crystal, symmetry, theory, calculated energy band gap [eV]
orthorhombic CsZr2Se6, Immm, DFT (r2SCAN), 0.00
rhombohedral Pb3S2I2, R-3m, rev-vdW-DF2, 1.03